First-principles data

La3Ni4Ga2 (C2/m), (010) surface, 6.3 Å film by r²SCAN → specific surface energy 1.2 J/m2
Rb2PdH2 (I4/mmm), (001) surface, 12.7 Å film by optPBE-vdW (remark: doubtful: it includes the strain energy of another functional's geometry) → specific surface energy 0.2 J/m2
Zr8Sc (P6/mmm, hexagonal), (10-10) face, thickness t = 14.9 Å by r2SCAN+SOC (remark: doubtful: it includes the strain energy of another functional's geometry) → specific surface energy 2.0 J/m2
CaTiO3 (R-3), (10-11) surface, 13.1 Å film by LDA (remark: doubtful: it includes the strain energy of another functional's geometry) → specific surface energy 1.2 J/m2
hafnium dodecaboride (Fm-3m, cubic), (001) face, thickness t = 11.0 Å by r²SCAN → specific surface energy 3.9 J/m2
Cu3Ni (P4/mmm, tetragonal), (110) face, thickness t = 5.3 Å by PET-OMat-S (machine-learned potential) → specific surface energy 1.8 J/m2
silver aluminum sulfide (Pna2_1, orthorhombic), (100) face, thickness t = 13.2 Å by r²SCAN → specific surface energy 0.5 J/m2
Ga3NbZr4 (I4/mcm, tetragonal), (101) face, thickness t = 11.7 Å by vdW-DF3-opt1 (remark: doubtful: it includes the strain energy of another functional's geometry) → specific surface energy 2.0 J/m2
Cs2InCrI6 (Fm-3m), (110) surface, 8.3 Å film by HSE06 (remark: not the ground state) → specific surface energy 0.1 J/m2
MnBiSe3 (P2_1/m, monoclinic), (010) face, thickness t = 12.7 Å by r²SCAN (remark: doubtful: it includes the strain energy of another functional's geometry) → specific surface energy 0.3 J/m2
ordered CoSn0.5Ge0.5 (P2_1/c, monoclinic), (001) face, thickness t = 10.7 Å by PBEsol → specific surface energy 2.2 J/m2
Ni2PdCo3 (P4/mmm, tetragonal), (110) face, thickness t = 3.5 Å by PBEsol → specific surface energy 2.4 J/m2
Sn2Sc6N (Fm-3m, cubic), (111) face, thickness t = 10.3 Å by r²SCAN → specific surface energy 1.2 J/m2
delta-manganese orthogermanate, (010) face, thickness t = 4.6 Å by rigid-ion Morse (force field) (remark: not the ground state) → specific surface energy 1.7 J/m2
In6GaBi2 (C2/m), (001) surface, 7.9 Å film by PBEsol → specific surface energy 0.4 J/m2
YHOSe (P2_1/m, monoclinic), (100) face, thickness t = 20.6 Å by r2SCAN+D3(BJ)-ATM → specific surface energy 0.7 J/m2